Computed values

Q: What does HSE06//r2SCAN+rVV10 give for the reaction 1/2 F2(g) → F(surface) on clean p(2×2)-reconstructed Si(100) surface with asymmetric (buckled) dimers after uptake of 1.7 F atoms/nm² (surface area of 1.18 nm² per cell) (remark: r2SCAN+rVV10 missed its lab check on metals)?
A: The avg. reaction energy, zero to current coverage is -4.77 eV.

Task: estimate the RPBE//r2SCAN+rVV10 result for the reaction H(g) → H(surface) on Pt(111) slab, initially bare, with H surface coverage of 3.7 atoms per square nanometre (surface area of 0.80 nm² per cell) (remark: r2SCAN+rVV10 missed its lab check; r2SCAN+rVV10's magnetism here may be an artefact).
Answer: avg. reaction energy, zero to current coverage -2.64 eV

Q: What does r2SCAN+rVV10 give for the reaction O(surface) + F2(g) → 2 F(surface) + 1/2 O2(g) on initially bare amorphous InGaZnO$_{4}$ surface after substitution of 2 F for each of 7.7 O atoms per nm² (surface area of 1.16 nm² per cell) (remark: not checked against measurements; a rebuilt layer, which a real surface needn't reach; one patch of a glass that a learned potential made)?
A: The avg. reaction energy, zero to current coverage is -4.95 eV.

Q: What does rev-vdW-DF2//r2SCAN+rVV10 give for the reaction O(surface) + F2(g) → 2 F(surface) + 1/2 O2(g) on fluorinated rutile SnO$_{2}$ (110) facet with 4.7 × 10¹⁴ terminal F/cm² and 4.7 × 10¹⁴ bridging F/cm², after replacement of 0.8 × 10¹⁴ O/cm² by 2 F each (surface area of 1.29 nm² per cell) (remark: not checked against measurements; a rebuilt layer, which a real surface needn't reach; sensitive to the slab's thickness)?
A: The avg. reaction energy, zero to current coverage is -2.90 eV.

Q: What does r2SCAN+rVV10 give for the reaction 1/2 H2(g) → H(surface) on initially bare Ru(0001), after adsorbing 15.9 H per nm² (0.76 nm² cell) (remark: this method missed its lab check)?
A: The avg. reaction energy, zero to current coverage is -0.66 eV and the incremental reaction energy, averaged from 11.9 per nm² up to this coverage is -0.62 eV.

Q: What does r2SCAN+rVV10 give for the reaction Cl(g) → Cl(surface) on initially bare Al(111), after adsorbing 7.3 Cl per nm² (0.83 nm² cell) (remark: this method missed its lab check; a rebuilt layer, which a real surface needn't reach)?
A: The avg. reaction energy, zero to current coverage is -3.66 eV.

Task: estimate the rev-vdW-DF2//r2SCAN+rVV10 result for the reaction OH(surface) + HF(g) → F(surface) + H2O(g) on β-Si$_{3}$N$_{4}$(0001) with 6.0 OH per nm² and 6.0 NH per nm², after exchanging 4.0 OH per nm² for F (surface area of 1.50 nm² per cell) (remark: not checked against measurements; the starting surface has a lower form).
Answer: avg. reaction energy, zero to current coverage -0.35 eV and incremental reaction energy, averaged from 2.0 per nm² up to this coverage -0.34 eV

Q: What does rev-vdW-DF2//r2SCAN+rVV10 give for the reaction OH(surface) + 1/2 Br2(g) → Br(surface) + 1/2 O2(g) + 1/2 H2(g) on hydroxylated wurtzite ZnO(0001) with 5.6 bridging OH per nm², after replacing 5.5 OH per nm² by Br (surface area of 1.08 nm² per cell) (remark: not checked against measurements; the polar slab has an unscreened field)?
A: The avg. reaction energy, zero to current coverage is 0.89 eV.